First-principles data

r²SCAN predicts that Ba2Sr2CaTi5O15 (space group Pm) has a principal component of the electric field gradient at the calcium site of 0.45 ×10²¹ V/m², an EFG asymmetry parameter η at the Ca site of 0.69, a modulus of the calcium nuclear quadrupole coupling e²Qq/h of 0.442 MHz and a highest Ca NQR frequency of 0.090 MHz.

r2SCAN+rVV10 predicts that Tl2TeI6 (space group P21/c) has a principal component of the electric field gradient at the thallium site of -4.25 ×10²¹ V/m², an EFG asymmetry parameter η at the Tl site of 0.17, a principal component of the electric field gradient at the tellurium site of 2.52 ×10²¹ V/m² and an EFG asymmetry parameter η at the Te site of 0.53.

r2SCAN+rVV10 gives In2Sn2Se5 (space group C2/m) a principal component of the electric field gradient at the indium site of -11.8 ×10²¹ V/m², an EFG asymmetry parameter η at the In site of 0.35, a modulus of the indium nuclear quadrupole coupling e²Qq/h of 220 MHz, a highest In NQR frequency of 36.3 MHz, a principal component of the electric field gradient at the tin site of 1.12 ×10²¹ V/m² and an EFG asymmetry parameter η at the Sn site of 0.34.

r²SCAN predicts that Zr3Ti2Ge3 (space group P63/mcm) has a principal component of the electric field gradient at the zirconium site of -5.22 ×10²¹ V/m², an EFG asymmetry parameter η at the Zr site of 0.42, a modulus of the zirconium nuclear quadrupole coupling e²Qq/h of 22.2 MHz, a highest Zr NQR frequency of 6.45 MHz, a principal component of the electric field gradient at the titanium site of -1.10 ×10²¹ V/m² and an EFG asymmetry parameter η at the Ti site of 0.00.

r2SCAN+rVV10 predicts that AlCrS3 (space group Cmc21) has a principal component of the electric field gradient at the aluminum site of 1.57 ×10²¹ V/m², an EFG asymmetry parameter η at the Al site of 0.74, a modulus of the aluminum nuclear quadrupole coupling e²Qq/h of 5.58 MHz, a highest Al NQR frequency of 1.54 MHz, a principal component of the electric field gradient at the chromium site of -0.77 ×10²¹ V/m² and an EFG asymmetry parameter η at the Cr site of 0.47.

r2SCAN+rVV10 predicts that BaHfSeS2 (space group P4/mmm) has a principal component of the electric field gradient at the barium site of 1.28 ×10²¹ V/m², an EFG asymmetry parameter η at the Ba site of 0.00, a modulus of the barium nuclear quadrupole coupling e²Qq/h of 7.28 MHz, a highest Ba NQR frequency of 3.64 MHz, a principal component of the electric field gradient at the hafnium site of 12.6 ×10²¹ V/m² and an EFG asymmetry parameter η at the Hf site of 0.00.

r²SCAN predicts that In15GaSn4 (space group P4/mmm) has a principal component of the electric field gradient at the gallium site of -1.34 ×10²¹ V/m², an EFG asymmetry parameter η at the Ga site of 0.00, a modulus of the gallium nuclear quadrupole coupling e²Qq/h of 5.52 MHz and a highest Ga NQR frequency of 2.76 MHz.

r²SCAN predicts that Ca2Ag6P5 (space group I4/mmm) has a principal component of the electric field gradient at the calcium site of -0.09 ×10²¹ V/m², an EFG asymmetry parameter η at the Ca site of 0.00, a modulus of the calcium nuclear quadrupole coupling e²Qq/h of 0.086 MHz and a highest Ca NQR frequency of 0.019 MHz.

r²SCAN gives Sc6Zn2CN (space group Fm-3m) a principal component of the electric field gradient at the scandium site of -8.84 ×10²¹ V/m², an EFG asymmetry parameter η at the Sc site of 0.00, a modulus of the scandium nuclear quadrupole coupling e²Qq/h of 47.0 MHz, a highest Sc NQR frequency of 10.1 MHz, a principal component of the electric field gradient at the zinc site of 0.00 ×10²¹ V/m² and a principal component of the electric field gradient at the carbon site of 0.00 ×10²¹ V/m².

r2SCAN+rVV10 gives C24H24O2S6 (space group P-1) a principal component of the electric field gradient at the oxygen site of -14.5 ×10²¹ V/m², an EFG asymmetry parameter η at the O site of 0.03, a modulus of the oxygen nuclear quadrupole coupling e²Qq/h of 8.99 MHz and a highest O NQR frequency of 2.70 MHz.

r²SCAN gives Na3BrCl2 (space group P-3m1) a principal component of the electric field gradient at the bromine site of 3.16 ×10²¹ V/m², an EFG asymmetry parameter η at the Br site of 0.00, a modulus of the bromine nuclear quadrupole coupling e²Qq/h of 23.6 MHz, a highest Br NQR frequency of 11.8 MHz, a principal component of the electric field gradient at the chlorine site of -0.68 ×10²¹ V/m² and an EFG asymmetry parameter η at the Cl site of 0.00.

r²SCAN gives La2YNi4Ga2 (space group C2/m) a principal component of the electric field gradient at the gallium site of 9.00 ×10²¹ V/m², an EFG asymmetry parameter η at the Ga site of 0.24, a modulus of the gallium nuclear quadrupole coupling e²Qq/h of 37.2 MHz and a highest Ga NQR frequency of 18.8 MHz.